DFT results

According to SevenNet-l3i5 (machine-learned potential), Zr3Ni4Ge4 (Immm) has a lowest optical phonon at the zone centre (negative if imaginary) of 63.76 cm⁻¹.

According to DFT-r2SCAN, Mn4Pd8MgGaBi2 (C2/m) has a lowest optical phonon at the zone centre (negative if imaginary) of 43.94 cm⁻¹.

According to DFT-r2SCAN, MgSbF5 (Immm) has a lowest optical phonon at the zone centre (negative if imaginary) of -221.0 cm⁻¹.

According to vdW-DF-C09, Na2Hg2CaBi2 (R-3m) has a lowest optical phonon at the zone centre (negative if imaginary) of 42.17 cm⁻¹.

According to DFT-r2SCAN, Mg6TiO8 (Fm-3m) (+2% strain along [001], no Poisson relaxation) has a lowest optical phonon at the zone centre (negative if imaginary) of 181.4 cm⁻¹.

According to BEEF-vdW, Ca3Cu2Hg2P4 (P-3m1) has a lowest optical phonon at the zone centre (negative if imaginary) of 35.66 cm⁻¹.

At the SevenNet-l3i5 (machine-learned potential) level, Mg3Sc2O6 (R3m) shows a lowest optical phonon at the zone centre (negative if imaginary) of 78.42 cm⁻¹.

At the DFT-r2SCAN level, FeNiSi (P6_3/mmc) (remark: doubtful) shows a lowest optical phonon at the zone centre (negative if imaginary) of -441.9 cm⁻¹.

According to DFT (LDA), Fe3Pt4In (Pmmm) has a lowest optical phonon at the zone centre (negative if imaginary) of 66.48 cm⁻¹.

According to PET-OMAD-S (machine-learned potential), Zn3SeTe2 (C222) has a lowest optical phonon at the zone centre (negative if imaginary) of 48.49 cm⁻¹.

At the PET-OMat-S (machine-learned potential) level, RbCrTeO6 (P312) shows a lowest optical phonon at the zone centre (negative if imaginary) of 63.44 cm⁻¹.

At the DFT-PBEsol level, CaLaCo4As4 (P4/mmm) shows a lowest optical phonon at the zone centre (negative if imaginary) of 72.29 cm⁻¹.